gas-phase dissociation Mo(iPrCp)H → Mo(iPrCp) + H by ωB97M-V//ωB97X-D3(BJ) (remark: not checked against measurements; a ground state's spin is unsure) → ΔE_diss(0 K) 3.20 eV
gas-phase dissociation InCl2(OSiMe3) → InCl2 + OSiMe3 by B2GP-PLYP-D3(BJ)//ωB97X-D3(BJ) (remark: not checked against measurements) → ΔE_diss(0 K) 3.79 eV
gas-phase dissociation Mo(iPr)F5 → Mo(iPr)F4 + F by B2GP-PLYP-D3(BJ)//ωB97X-D3(BJ) (remark: not checked against measurements) → ΔE_diss(0 K) 3.35 eV
gas-phase dissociation TeMe(NHMe) → Te(NHMe) + CH3 by B2GP-PLYP-D3(BJ)//ωB97X-D3(BJ) (remark: not checked against measurements) → ΔE_diss(0 K) 2.05 eV
gas-phase dissociation ZnH(NEtMe) → ZnH + NEtMe by r2SCAN-D4//ωB97X-D3(BJ) (remark: not checked against measurements) → ΔE_diss(0 K) 2.80 eV
gas-phase dissociation RhMe(CO)3 → Rh(CO)3 + CH3 by CCSD(T)//ωB97X-D3(BJ) (remark: not checked against measurements) → ΔE_diss(0 K) 2.49 eV
gas-phase dissociation Me-amd → CH3NC(CH3)N + CH3, parent molecule: the neutral radical of the N,N'-dimethylacetamidinato ligand by r2SCAN-D4//ωB97X-D3(BJ) (remark: not checked against measurements) → ΔE_diss(0 K) 2.90 eV
dissociation of IrOI into IrO and I in the gas phase by CCSD(T)//ωB97X-D3(BJ) (remark: not checked against measurements; some of this molecule's thresholds have a large triples correction; a ground state's spin is unsure) → ΔE_diss(0 K) 2.98 eV
the gas-phase dissociation ZnEt(OMe) → ZnEt + OCH3 by B2GP-PLYP-D3(BJ)//ωB97X-D3(BJ) (remark: not checked against measurements) → ΔE_diss(0 K) 3.66 eV
vapor-phase W(CO)3(PH3) splitting into neutral W(CO)2(PH3) and CO fragments by ωB97M-V//ωB97X-D3(BJ) (remark: not checked against measurements) → ΔE_diss(0 K) 2.26 eV
gas-phase dissociation allyl → CH2CHCH + H, parent molecule: allyl radical by ωB97M-V//ωB97X-D3(BJ) (remark: not checked against measurements) → ΔE_diss(0 K) 4.66 eV
the gas-phase dissociation NbF2Cl → NbFCl + F by r2SCAN-D4//ωB97X-D3(BJ) (remark: not checked against measurements) → ΔE_diss(0 K) 5.92 eV
the gas-phase dissociation Zn(SiMe3) → Zn + SiMe3 by B2GP-PLYP-D3(BJ)//ωB97X-D3(BJ) (remark: not checked against measurements) → ΔE_diss(0 K) 0.59 eV
dissociation of HfF3Cl into HfF2Cl and F in the gas phase by PBE0-D3(BJ)//ωB97X-D3(BJ) (remark: not checked against measurements) → ΔE_diss(0 K) 6.75 eV
the gas-phase dissociation SeMe(NCO) → SeMe + NCO by B2GP-PLYP-D3(BJ)//ωB97X-D3(BJ) (remark: not checked against measurements) → ΔE_diss(0 K) 2.68 eV
gas-phase dissociation Al(OMe) → Al + OCH3 by CCSD(T)//ωB97X-D3(BJ) (remark: not checked against measurements) → ΔE_diss(0 K) 5.09 eV